Simulation summary

PET-MAD-S 1.6 (machine-learned potential) predicts that Sr2PbAl3Ge3H3 (space group R3) (remark: doubtful: the cell and its end members may not have kept one structure) has an energy of mixing from SrAlGeH and PbAlGeH in the P3m1 structure of 9.010 meV/atom.